PET-OMat-S (machine-learned potential) predicts that scandium titanium nitride (Sc$_4$TiN$_4$) in I4/m, tetragonal has a shear modulus (Hill average) of 115.0 GPa, a Young's modulus (Hill average) of 279.5 GPa, an elastic constant C11 of 325.4 GPa, an elastic constant C12 of 88.94 GPa, an elastic constant C13 of 84.90 GPa and an elastic constant C33 of 302.0 GPa.

AM05 predicts that a Ti-for-Ir substitution in sodium barium iridium hydride (NaBaIrH$_6$) in F$\bar{4}$3m, cubic (sublattice concentration 1/4) has a net spin moment of the cell of 1 μB and a largest spin moment on one atom of 0.502 μB.

PBEsol predicts that an Al-for-Sn substitution in intermetallic YNiSn in P31m, trigonal (sublattice concentration 1/9) has a substitution energy of 0.41 eV.

r²SCAN predicts that the (10$\bar{1}$0) face of iron aluminum silicide (FeAl$_6$Si$_2$) in P$\bar{6}$2m, hexagonal (5.8 Å slab) has a surface energy of 0.87 J/m2.

HSE06 gives In$_6$AlGaPtO$_8$ in F$\bar{4}$3m, cubic an elastic Debye temperature of 396.6 K.

HSE06 gives intermetallic HfZrAuAg (110) in P4mm, tetragonal (9.8 Å slab) a computed band gap of 0.00 eV.

HSE06 gives an Ag-for-Co substitution in intermetallic Co$_2$FeAl in Fm$\bar{3}$m, cubic (25% Ag substitution) a density of states within about 0.4 eV of the Fermi level of 0.194 states/eV per atom, a spin polarisation near the Fermi level of 11.02 %, a net spin moment of the cell of 11.64 μB and a largest spin moment on one atom of 3.439 μB.

r²SCAN gives lithium magnesium zinc nitride (Li$_2$MgZnN$_2$) in R3m, rhombohedral a hole mass (harmonic mean over directions) of 0.513 m_e.

HSE06 predicts that a neutral missing Ba atom (site 1 of 2) in lithium barium ruthenium oxide (LiBa$_3$Ru$_2$O$_9$) in P$\bar{3}$m1, trigonal (30 atoms/cell) has a density of states within about 0.4 eV of the Fermi level of 0.406 states/eV per atom.

PBEsol predicts that lithium barium calcium phosphide (Li$_2$BaCaP$_2$) in P$\bar{3}$m1, trigonal has a volume of 21.3 Å³/atom.

MACE-MPA-0 (machine-learned potential) gives intermetallic Ni$_2$AuCu in I$\bar{4}$m2, tetragonal a volume of 12.9 Å³/atom.

r²SCAN+rVV10 predicts that a F-for-Cl substitution (site 3 of 3) in rhenium trichloride in R$\bar{3}$m, rhombohedral (sublattice concentration 1/18) has a lattice constant a of 10.24 Å, a lattice constant c of 19.94 Å, a mean distance from the doped site to its 2 nearest neighbours of 2.082 Å and a change in volume per atom of -1.719 %.

PBEsol gives the (100) face of lead tin telluride (Pb$_4$SnTe$_5$) in I4/mmm, tetragonal (9.1 Å slab) a surface energy of 0.32 J/m2.

PBEsol gives a neutral In-on-Zn antisite defect in intermetallic Zn$_2$In$_3$ in P6$_3$/mmc, hexagonal (30 atoms/cell) a density of states within about 0.4 eV of the Fermi level of 0.366 states/eV per atom.

PBEsol predicts that the (100) face of barium palladium phosphide (BaPdP) in I4$_1$md, tetragonal (10.9 Å slab) has a density of states within about 0.2 eV of the Fermi level of 0.641 states/eV per atom.

v2-sregTM predicts that intermetallic IrCoNiAl$_3$ (010) in Amm2, orthorhombic (8.2 Å slab) has a largest spin moment on one atom of 0.962 μB.